DFT results

Crystal  Space group  System  Method  Remark  Result  experiment
Be2 Ni2 Si1  P4̄c2  -  DFT-r2SCAN  -  net magnetic moment μ 0.0 μB per atom  -
As1 Ge1 Te1  Pnna  -  HSE06+D3  -  E_form 0.0 eV per atom  -
ordered ZrSe₂.₅S₀.₅  Pm  -  DD-r2SCANH with spin-orbit coupling  -  bandgap difference (lowest direct − fundamental, DD-r2SCANH) 0.08 eV  -
TiNbN2  R-3m  -  DFT-r2SCAN  -  E_form -1.5 eV per atom  -
Ge1 Pt1 Zr1  F4̄3m  temperature: 300  Boltzmann equation in r2SCAN  -  average lattice thermal conductivity at room temperature (r2SCAN) 14.3 W/(m K); 300 K lattice thermal conductivity (LTC) in the lowest-κ direction from r2SCAN Boltzmann transport calculations 14.34 W/(m K); max-to-min anisotropy ratio of the phonon thermal conductivity at room temperature from r²SCAN BTE calculations 1.00; ⟨Γ/ω⟩ (phonon BTE, r2SCAN, 300 K) 0.45 %; relative coherence contribution to the lattice thermal conductivity at room temperature (BTE, r2SCAN) 0.64 %  -
diantimony tritelluride (Sb₂Te₃)  Pnma  temperature: 600, bands: hse06, carriers: electrons, doping: 19  strained cells' levels (r2SCAN, without spin-orbit coupling)  -  electron DP constant 2.1 eV  -
BaZnSbP  P4/nmm  (102) surface  r2SCAN+rVV10  -  ionization potential 3.6 eV  -
Ta3N4  I4/mmm  -  r2SCAN+rVV10  -  ratio of the two largest principal plasma energies (smaller/larger) 1; planar-surface α_s 31 %; luminous transmittance in daylight (10 nm film) 35 %; plasmonic quality factor −ε_1/ε_2 at 633 nm 0.52; R(633 nm) 76 %; polarization-dependent reflectance difference (633 nm) 9 points  -
Cu1 Fe4 Ni3(101) surface  I4/mmm  -  DFT-r2SCAN  -  surface formation energy 2.3 J/m²  -
C3 Mo4 N3 Ta2  Cm  -  DFT-r2SCAN  -  B_0 364 GPa  -
rubidium cyanamide (Rb₂CN₂)  Immm  -  r2SCAN+rVV10  -  V/N 24 A^3/atom  -
antimony sesquioxide (Sb₂O₃)  Iba2  ISPIN = 1  DFT-r2SCAN  -  theoretical density 5.56 g/cc; crystal binding energy relative to isolated atoms 4.11 eV per atom  Sb2O3 (phase not stated): cohesive energy 4.0547 eV per atom (0 K); Sb2O3 (valentinite, Pccn): density 5.76 g/cm³ (298 K)
Mg7ZnO8  P4/mmm  -  DFT-r2SCAN  -  net magnetic moment μ 0.0 μB per atom  -
Be2 Fe1  P6̄2m  ISPIN = 1  DFT-r2SCAN  -  theoretical density 4.69 g/cc; crystal binding energy relative to isolated atoms 3.86 eV per atom; total DOS at the Fermi energy 0.482 per eV per atom  Be2 Fe1 (P63/mmc): density 4.632 g/cm³ (X-ray density)
Na1 O12 Sr3 Ta4  Im3̄  -  DFT-r2SCAN  -  lowest plasma energy ħω_p over all polarisations 4.45 eV; ratio of the two largest principal plasma energies (smaller/larger) 1; planar-surface α_s 36 %; luminous transmittance in daylight (10 nm film) 96 %; plasmonic quality factor −ε_1/ε_2 at 633 nm 4.20; R(633 nm) 79 %  -
O8 Sn3 Ti1  Immm  -  DFT-HSE06  -  high-frequency dielectric constant 4.32; lowest zone-center optical phonon frequency 110 cm^-1; maximum zone-center phonon frequency with LO-TO splitting 787 cm^-1  -
Be6SiO8  P-42m  temperature: 300  DFT-r2SCAN  -  lattice thermal conductivity κ_L in the c direction at room temperature from the phonon BTE with the r2SCAN functional 107.70 W/(m K)  -
NaBa4Be2Zr2B6O18Cl3  P42nm  -  DFT-PBEsol  -  theoretical density 3.91 g/cc  -
O9 Pb2 Re2(011) surface  C2/c  -  DFT-r2SCAN  -  ionization potential 7.8 eV  -
Hf1 Ni1 Si1  Pnma  -  DFT-HSE06  -  theoretical electronic band gap 0.0 eV  -
Mg1 Nb2 O4  Pnnm  gap: G0W0, wavelength: 1550, thickness: 500  r2SCAN with independent particles and G0W0's gap  -  spread in the absorption edge across light polarizations 0.39 eV; optical absorption coefficient α at 1550 nm 0.00 per μm; theoretical maximum solar cell efficiency for a film 500 nm thick 15.3 %; high-frequency dielectric constant ε_∞ in the independent-particle approximation 7.71  -
zircon lutetium vanadate  -  temperature: 300  DFT-HSE06  -  lattice thermal conductivity along the most conductive direction at room temperature from the Boltzmann transport equation with HSE06 7.26 W/(m K); average lattice thermal conductivity without isotope scattering at room temperature from the Boltzmann transport equation using HSE06 6.45 W/(m K); fractional four-phonon scattering rate Γ_4/Γ_tot of heat-carrying phonons at room temperature from the HSE06 Boltzmann transport equation (BTE) 6.3 %; phonon mean free path at which the normalized cumulative κ_L reaches 0.5 (BTE with HSE06, T = 300 K) 25.8 nm; κ_L along a at room temperature (HSE06, BTE) 6.03 W/(m K); lattice thermal conductivity along the b axis at room temperature from the Boltzmann transport equation with HSE06 6.03 W/(m K)  thermal conductivity 8 W/(m K) (single crystal, along c, undoped, approximate literature average)
Mg1 N3 Sc3  I4̄3m  -  DFT-r2SCAN  -  B_0 143 GPa  -
Hf1 Mg1 N2  R3̄m  -  DFT-r2SCAN  -  V/N 11 A^3/atom  -
Ba2 Ce1 Mn1 O6  Fm3̄m  -  DFT-r2SCAN  -  E_form -3.0 eV per atom  -
Zr2Nb2In  P4/nmm  -  r2SCAN with the coupling to phonons  -  electronic heat capacity coefficient γ_el (r2SCAN functional) 23.56 mJ/(mol K²)  -
Ho3 S6 Tm2  C2/m  -  isotropic Eliashberg theory in r2SCAN  -  superconducting critical temperature T_c from the isotropic Eliashberg equations 0.4 K  -
NaGa3SnP4  P3m1  (10-13) surface  r2SCAN+rVV10  may be polar  surface formation energy 1.0 J/m²  -
2H-gallium monosulfide  -  -  AMSET (on r2SCAN's bands)  -  electron drift mobility in the photodiode 90.9 cm²/(V s); hole drift mobility in the photodiode 67.4 cm²/(V s)  -
Ge3 Sb1 Te2  P3̄m1  -  r2SCAN+rVV10  -  current spin polarization (I_maj − I_min)/(I_maj + I_min) 0.00 %; rms group velocity of electrons at the Fermi energy 8.97 10⁵ m/s; minimum plasma energy ħω_p over all directions 6.20 eV; electron mean free path–resistivity product λρ_0 11.6 10⁻¹⁶ Ω m²; ρλ figure of merit along the optimum axis 11.1 10⁻¹⁶ Ω m²; product of bulk resistivity and mean free path along the least favourable axis 12.6 10⁻¹⁶ Ω m²  -
C4 N1 Nb4 Sc1  P3m1  -  DFT-r2SCAN  -  E_form -0.9 eV per atom  -
Bi2 Sb2 Te3  R3̄m  -  r2SCAN+rVV10  -  B_0 33 GPa  -